Formula & Theory & Nearest surface Si distance from adsorbate N [Å] & Maximum C-C bond length within the adsorbate [Å] & Length of the C–N bond in the adsorbed state [Å] \\
\hline
CH3CH(CH3)NH adsorbed on Ni/Si-terminated NiSi(111) & rev-vdW-DF2 & 1.76 & 1.53 & 1.48 \\